Calculated properties

Compound  Space group  Case  Theory  Remark  ²⁹Si HFC Axx (principal value of smallest magnitude) [MHz]  ²⁹Si hyperfine parameter A2 (principal values ordered by magnitude) [MHz]  ²⁹Si HF tensor principal value Aii (largest in magnitude) [MHz]
diamond cubic Si  Fd-3m  interstitial Re, charge 0, spin 1/2, about D2 symmetry, nucleus: Si with 4 Si at 2.36 Å, 6.08 Å from the atom with the most spin, mean of 8 alike  HSE06  sensitive to the k-mesh; the isotropic part lacks core polarization  -6.64  -6.78  -8.11